Simulation summary

Q: What does r2SCAN molecular dynamics give for the recoil ejection of HfF5 from the surface of rearranged form of amorphous HfO2 with F, then modified (O replaced by 2 F: 5.0 per nm²) (kick along the outward normal to the group HfF5 as a whole with ligands that it shared with its neighbours, which has 2 Hf-F and 4 F-Hf bonds to the surface and whose Hf lies 1.82 Å below the highest atom, 1.19 nm² cell at 0 K, one trajectory after a recoil of 7.741 eV, the departing fragment being the kicked atoms with any ligands that hung on them, less any that have broken away) (remark: may be off, as the trajectory didn't conserve energy well; a learned potential made the glass)?
A: The restoring (binding) force on the ejecting fragment at 23.04 fs is 5.95 eV/Å, the restoring (binding) force on the ejecting fragment at 53.04 fs is 2.77 eV/Å, the restoring (binding) force on the ejecting fragment at 89.04 fs is 2.43 eV/Å, the restoring (binding) force on the ejecting fragment at 140.04 fs is 1.55 eV/Å, the restoring (binding) force on the ejecting fragment at 212.04 fs is -0.36 eV/Å and the restoring (binding) force on the ejecting fragment at 314.03 fs is -0.82 eV/Å.